r2SCAN+SOC run on Ru2ZnO6 (space group #136), Mo-for-Ru substitution (Mo_Ru), substitution level 1/8 finished: energy of substitution = -3.88 eV
PET-OMat-S (machine-learned potential) run on Ga6P3AsSb2 (space group #156), Se-for-Sb substitution (Se_Sb) (site 2 of 2), substitution level 1/6 finished: energy of substitution = -0.80 eV
PET-OMat-S (machine-learned potential) run on Ni3Sn (space group P63/mmc), Au substituting for Sn, 1 in 6 finished: energy of substitution = 1.13 eV
r2SCAN+rVV10 run on Na2TlAs (space group #11), Li-for-Na substitution (Li_Na) (next to 4 As, 5 Na and 3 Tl), substitution level 1/24 finished: energy of substitution = -0.16 eV
PET-OMat-S (machine-learned potential) run on ZrTiSe4 (space group #10), vanadium-for-Zr substitution, substitution level 1/4 (remark: doubtful: it includes the strain energy of another functional's geometry) finished: energy of substitution = 2.15 eV
PBEsol run on Cd3PCl3 (space group #6), Li-for-Cd substitution (Li_Cd) (site 2 of 3), substitution level 1/12 finished: energy of substitution = -0.58 eV
PET-OMat-S (machine-learned potential) run on Fe2Pt (space group #227), Ag-for-Pt substitution (Ag_Pt), substitution level 1/8 finished: energy of substitution = 1.03 eV
PBEsol run on HfWSi (space group Pnma), Co substituting for Si, 1 in 8 finished: energy of substitution = 1.81 eV
vdW-DF-cx run on RuCo2CuAl4 (space group #123), Au-for-Co substitution (Au_Co) (site 1 of 2), substitution level 1/8 (remark: doubtful: it includes the strain energy of another functional's geometry) finished: energy of substitution = 0.63 eV
r2SCAN+rVV10 run on As3Se2 (space group #166), Pb-for-As substitution (Pb_As) (3-fold site), substitution level 1/21 finished: energy of substitution = -0.47 eV
PBEsol run on Au3In4Sn2 (space group #156), Mg-for-Sn substitution (Mg_Sn) (site 1 of 2), substitution level 1/8 (remark: doubtful) finished: energy of substitution = -0.75 eV
PBEsol run on In2Ga4Te3S3, Sb-for-Te substitution (Sb_Te) (next to 3 Ga) in a sheet, substitution level 1/9 (remark: doubtful) finished: energy of substitution = 1.21 eV
HSE06 run on B3As2Sb (space group #119), Si-for-As substitution (Si_As), substitution level 1/10 (remark: doubtful: it includes the strain energy of another functional's geometry) finished: energy of substitution = 0.88 eV
r²SCAN run on Zr3AlN2 (space group #194), C-for-N substitution (C_N), substitution level 1/12 finished: energy of substitution = 1.67 eV
MACE-MPA-0+D3(BJ) (machine-learned potential) run on KTaO3 (space group Pm-3m), Ge substituting for Ta, 1 in 7 finished: energy of substitution = 5.80 eV
TM run on BaNbO3 (space group #194), Sb-for-Nb substitution (Sb_Nb), substitution level 1/8 (remark: doubtful: it includes the strain energy of another functional's geometry) finished: energy of substitution = 4.19 eV